* GeSnSTe (P4/mmm), at 2 gigapascals: DFT (PBE) average volume per atom 25.5 Å³ per atom
* ScGaN2 (P4/mmm), constrained to the ScAlN2 lattice: DFT (PBE) (remark: without LO-TO splitting) highest optical phonon frequency at Γ 592 cm-1
* W3NbS4Te4 (P3m1), -1.2% (0001) biaxial strain: r2SCAN+D3(BJ) strain energy E_s 4.489 meV per atom, mean in-plane stress (negative in compression) -2.631 GPa
* Ge2SiC (Pmm2): WC near-Fermi-level density of states (DOS, window half-width ≈ 0.2 eV) 0.227 states/eV per atom, avg. Fermi velocity v_F 9.418 10⁵ m/s
* zirconium carbide (Fm-3m), constrained to the TaC lattice: r2SCAN meta-GGA near-Fermi-level density of states (DOS, window half-width ≈ 0.2 eV) 0.123 states/eV per atom
* CsPbClI2 (Pmmm): DFT (PBE) mass per unit volume 4.587 g/cm³, mean NN distance 3.282 Å, a-axis lattice constant 4.700 Å, b 5.647 Å, c-axis length 8.584 Å, average of the 2 shortest interatomic distances from the Pb site 2.824 Å
* MoSTe (R3m), +2.4% (0001) biaxial strain: GW (G₀W₀@PBEsol) calculated minimum vertical band gap 1.603 eV
* SnGeO4 (Cmmm), uniaxial strain ∥ [010]: +1.5%: GW (G₀W₀@PBE) calculated minimum vertical band gap 1.898 eV